Simulation summary

| formula | functional | remark | thermochemical onset at 0 K [eV] |
|---|---|---|---|
| gas-phase EI fragmentation CFI3 + e⁻ → [CI3]⁺ + F + 2e⁻ | PBE0-D3(BJ)//ωB97X-D3(BJ) | - | 11.56 |
| the gas-phase dissociative ionization e⁻ + SnMe2(NH2) → SnMe(NH2) + CH3⁺ + 2 e⁻ | B2GP-PLYP-D3(BJ)//ωB97X-D3(BJ) | not checked against measurements | 10.91 |
| gas-phase dissociative ionization e⁻ + MoCpCl(CO)2 → MoCp(CO)2 + Cl⁺ + 2 e⁻ | r2SCAN-D4//ωB97X-D3(BJ) | not checked against measurements; a ground state's spin is unsure | 17.02 |
| gas-phase EI fragmentation RhCl(CO)2 + e⁻ → [Rh(CO)2]⁺ + Cl + 2e⁻ | CCSD(T)//ωB97X-D3(BJ) | not checked against measurements; a ground state's spin is unsure | 11.52 |